At the HSE06-D3(BJ)//r2SCAN+rVV10 level, the reaction [C4H10O3Si]H* + RuO4 → [C4H10O3Si]RuO3(OH)* at a full inhibitor layer of butyltrihydroxysilane (bound by Si(nBu)(OH)3 → SiC4H11O3* + H*; 2.8 per nm²), less one molecule per cell, on methylated amorphous SiO2 (a model of SiOCH), with 2.8 Si-CH3 and 1.4 OH per nm² (1.45 nm² cell) (remark: not checked against measurements; an unconfirmed saddle; one patch of a glass that a learned potential made; the slab may have a lower form) shows a ΔE‡ relative to the separated reactants of 0.77 eV and an activation barrier relative to the adsorbed state of 1.59 eV.

According to optB88-vdW//r2SCAN+rVV10, the reaction [S]* + MoF6 → F* + [S]MoF5* at a full inhibitor layer of butanethiol (bound by BuSH → C4H9* + S* + ½ H2; 2.7 per nm²) on pristine W(110) (A = 1.48 nm² per cell) (remark: not checked against measurements; from a constrained structure, not a true saddle) has a ΔE‡ relative to the separated reactants of -0.75 eV and an activation barrier relative to the adsorbed state of 1.33 eV.

According to optB88-vdW//r2SCAN+rVV10, the reaction Hf(OtBu)4 → C16H35HfO4* + H* (by C-H scission; Hf(OtBu)4 = tetrakis(tert-butoxo)hafnium) at a full inhibitor layer of butanal (bound by butanal → C4H7O* + ½ H2; 3.8 per nm²), less one molecule per cell, on pristine Ru(0001) (A = 1.57 nm² per cell) (remark: not checked against measurements) has a ΔE‡ relative to the separated reactants of -0.26 eV, an activation barrier relative to the adsorbed state of 1.30 eV, a ΔETS = ETS(with inhibitor) − ETS(without inhibitor), best site on each surface of 1.46 eV and a ΔE_rxn (separated reactants → adsorbed products) of -0.86 eV.

At the rev-vdW-DF2//r2SCAN+rVV10 level, the reaction O-H* + MoCl5 → O-MoCl4* + HCl at a full inhibitor layer of aniline (bound by aniline + OH* → C6H6N* + H2O; 2.3 per nm²) on hydroxylated monoclinic ZrO2(-111), with 4.5 bridging OH per nm² (1.33 nm² cell) (remark: not checked against measurements; from a constrained structure, not a true saddle) shows a ΔE‡ relative to the separated reactants of -0.26 eV, an activation barrier relative to the adsorbed state of 1.24 eV and a ΔETS = ETS(with inhibitor) − ETS(without inhibitor), best site on each surface of 1.44 eV.

At the HSE06-D3(BJ)//r2SCAN+rVV10 level, the reaction OH* + aniline → NHPh* + H2O on amorphous MoO3 slab with a surface OH density of 4.1 per nm², modeling the native oxide on molybdenum (A = 1.46 nm² per cell) (remark: r2SCAN+rVV10 missed its lab check on barriers; one patch of a glass that a learned potential made) shows a ΔE‡ relative to the separated reactants of 0.42 eV.

According to optB88-vdW//r2SCAN+rVV10, the reaction O-H* + MoCl5 → O-MoCl4* + HCl at a full inhibitor layer of iodoethane (bound by EtI + H* → C2H5* + HI; 4.5 per nm²) on a-Al2O3 with an OH site density of 7.2 sites/nm² (A = 1.11 nm² per cell) (remark: not checked against measurements; from a constrained structure, not a true saddle; one patch of a glass that a learned potential made; the slab has a lower form) has a ΔE‡ relative to the separated reactants of 0.18 eV, an activation barrier relative to the adsorbed state of 1.60 eV and a ΔETS = ETS(with inhibitor) − ETS(without inhibitor), best site on each surface of 1.41 eV.

According to rev-vdW-DF2//r2SCAN+rVV10, the reaction Ru(EtCp)2 → C14H17Ru* + H* (by C-H scission, on the surface's metal atoms; Ru(EtCp)2 = bis(ethylcyclopentadienyl)ruthenium) at a full inhibitor layer of dichlorodimethylsilane (bound by SiMe2Cl2 → SiC2H6Cl* + Cl*; 1.7 per nm²), less one molecule per cell, on bare (100) face of TiN (A = 1.78 nm² per cell) (remark: not checked against measurements; from a constrained structure, not a true saddle; its electronic state is in doubt; other bonds change too) has a ΔE‡ relative to the separated reactants of -0.01 eV, an activation barrier relative to the adsorbed state of 1.19 eV and a ΔETS = ETS(with inhibitor) − ETS(without inhibitor), best site on each surface of -0.49 eV.

According to r2SCAN+rVV10, the reaction Sc-O + H2O → Sc-OH + H-O of one molecule with one Sc-O bond in amorphous Sc2O3 network (one typical reaction site, bond length 2.31 Å, first shell of the attacked Sc: 7 O, of the leaving O: 4 Sc at 90°, 100° and 132° to the bond) (remark: barely checked against measurements; a learned potential made the glass; other bonds change too; probably about 0.2 eV too low, to judge by coupled cluster on molecules; the search is unsure in glasses with a metal; a higher saddle may lie on the way) has a reaction barrier measured from the free molecule and the empty glass of 1.62 eV.